First-principles data

With r2SCAN, we obtain for Hf1 O4 Zn2 (space group Fd-3m, cubic) a formation enthalpy of -2.39 eV atom⁻¹.

Calculations on F3 La1 (space group Pmmn, orthorhombic) with r2SCAN yield a formation enthalpy of -4.41 eV atom⁻¹. In experiments on F3 La1 (P-3c1), the formation enthalpy is -1763.9 kJ/mol.

Calculations on Mn3 Na2 O6 Si1 (space group P31m, trigonal) with r2SCAN+U yield a formation enthalpy of -2.29 eV atom⁻¹.

Calculations on Ag1 O1 Pt3 (space group P21/c, monoclinic) with r2SCAN yield a formation enthalpy of -0.16 eV atom⁻¹.

With HSE06, we obtain for Cu3 O6 V1 (space group P-1, triclinic) a formation enthalpy of -1.20 eV atom⁻¹.

Calculations on TiMo2In (space group F-43m) with r2SCAN yield a formation enthalpy of 0.05 eV atom⁻¹.

With r2SCAN+U, we obtain for Li2 O6 Ru1 W1 (space group P1, triclinic) a formation enthalpy of -1.93 eV atom⁻¹.

With r2SCAN+U+rVV10, we obtain for Ti2SnO4 (space group Pmma) a formation enthalpy of -2.79 eV atom⁻¹.

Calculations on NdCu2O4 (space group C2/c) with r2SCAN yield a formation enthalpy of -1.85 eV atom⁻¹.

With r2SCAN, we obtain for F2 Na1 O4 Ru2 (space group P42/mnm, tetragonal) a formation enthalpy of -1.52 eV atom⁻¹.

Calculations on C20H2O10N20Se18 (space group P-1, triclinic) with r2SCAN+D4 yield a formation enthalpy of 0.15 eV atom⁻¹.

Calculations on Ca3 O4 Sn1 (space group R-3m, rhombohedral) with r2SCAN yield a formation enthalpy of -2.56 eV atom⁻¹.

Calculations on As3 S6 Sc1 (space group P1, triclinic) with r2SCAN+rVV10 yield a formation enthalpy of -0.65 eV atom⁻¹.

Calculations on Fe6 Mo1 Ti2 (space group R-3m, rhombohedral) with PBEsol yield a formation enthalpy of -0.21 eV atom⁻¹.

With r2SCAN, we obtain for ReCoCu2AuGe (space group C2/m) a formation enthalpy of 0.03 eV atom⁻¹.

Calculations on Mo1 O5 Sn1 (space group I-4m2, tetragonal) with r2SCAN+rVV10 yield a formation enthalpy of -1.91 eV atom⁻¹.

Calculations on Cs23Ti12O35 (space group Cm) with r2SCAN+U yield a formation enthalpy of -2.58 eV atom⁻¹.

With r2SCAN+rVV10, we obtain for Bi3InTe6 (space group C2/m) a formation enthalpy of -0.29 eV atom⁻¹.

Calculations on Si1 Ti2 Zn3 (space group Fmmm, orthorhombic) with r2SCAN yield a formation enthalpy of -0.39 eV atom⁻¹.

With r2SCAN, we obtain for Al4 C2 Si1 (space group P63/mmc, hexagonal) a formation enthalpy of 0.00 eV atom⁻¹.

With r2SCAN, we obtain for Ba1 Ca1 Si1 (space group P-62m, hexagonal) a formation enthalpy of -0.48 eV atom⁻¹.

With r2SCAN, we obtain for Ni1 Si3 (space group Pm-3m, cubic) a formation enthalpy of -0.07 eV atom⁻¹.

With r2SCAN, we obtain for Cu2 Mo2 O5 (space group Pmma, orthorhombic) a formation enthalpy of -1.55 eV atom⁻¹.

Calculations on Al2 Si2 Zn1 (space group Pmm2, orthorhombic) with r2SCAN yield a formation enthalpy of 0.03 eV atom⁻¹.